Calculated properties

formula; symmetry; functional; atomic volume [Å3/atom]
Bi2Se2S; R-3m; vdW-DF3-opt2; 28